When InAlPAs (space group Pmm2) is calculated with PET-OMAD-S (machine-learned potential), the ΘD (elastic) is 312.9 K.

When VRuGa (space group I4mm) is calculated with GGA-PBEsol, the ΘD (elastic) is 455.9 K.

We ran GGA-PBEsol on Ti2Mo2N3 (space group C2/m) and found that its ΘD (elastic) is 634.5 K.

We ran HSEsol on RbIBr2 (space group R-3m) and found that its ΘD (elastic) is 99.01 K.

When Zn3Al2Te6 (space group R3) is calculated with GGA-PBEsol, the ΘD (elastic) is 211.1 K.

We ran GFN1-xTB (tight binding) on Ag2MgI4 (space group P-42m) and found that its ΘD (elastic) is 117.9 K.

We ran GGA-PBEsol on V2Pb (space group I4/mmm) and found that its ΘD (elastic) is 337.5 K.

When ordered Sr2Zn0.5Cd0.5 (space group Cmmm) is calculated with PET-MAD-S 1.6 (machine-learned potential), the ΘD (elastic) is 176.5 K.